crystal  system  method  remark  result
a-InGaZnO4 (low density, 5.53 g/cc)  O atom (bonded to 2 Ga and 1 Zn; 3.69 Å from the defect) at interstitial H (charge -1; as H on metal; nearest metals Zn at 1.6 Å, Ga at 2.0 Å, Zn at 3.0 Å, Zn at 3.1 Å and In at 3.2 Å)  HSE06 on r2SCAN geometries  such values missed their lab check; a learned potential made the glass; usually not the lowest form at this charge  ¹⁷O quadrupole coupling C_Q (eQV_zz/h) 4.39 MHz
amorphous In-Ga-Zn oxide (In:Ga:Zn = 5:1:6)  O atom (bonded to 4 Zn; 3.90 Å from the defect) at an O vacancy (charge 0; the missing O was bonded to 1 In, 1 Ga and 2 Zn; nearest metals Ga at 1.5 Å, In at 2.0 Å, Zn at 2.1 Å, Zn at 2.8 Å and Zn at 2.9 Å)  LAK on r2SCAN geometries  such values missed their lab check; a learned potential made the glass  ¹⁷O quadrupole coupling C_Q (eQV_zz/h) 1.94 MHz
amorphous In-Ga-Zn-O (In:Ga:Zn = 2:1:1)  O atom (bonded to 3 In; 2.84 Å from the defect) at interstitial H (charge -1; as H on metal; nearest metals Ga at 1.5 Å, In at 2.3 Å, In at 2.9 Å, In at 3.1 Å and In at 3.3 Å)  DFT (r2SCAN)  such values missed their lab check; a learned potential made the glass; usually not the lowest form at this charge; includes a lasting rearrangement of the glass  ¹⁷O quadrupole coupling C_Q (eQV_zz/h) 5.63 MHz; asymmetry parameter η of the electric field gradient tensor 0.11